Task: estimate the DFT (r2SCAN) result for the (11-20) surface of ScIn2AlN4 [R3m] (4.7 Å film).
Answer: mean NN distance 2.076 Å, vertical distance between the film's topmost and bottommost nuclei 3.426 Å and smallest interatomic separation 1.917 Å

Task: estimate the DFT (r2SCAN) result for the (100) surface of Co5Pd2 [C2/m, #12] (d_slab = 8.4 Å).
Answer: mean NN distance 2.439 Å, vertical distance between the film's topmost and bottommost nuclei 7.303 Å and smallest interatomic separation 2.353 Å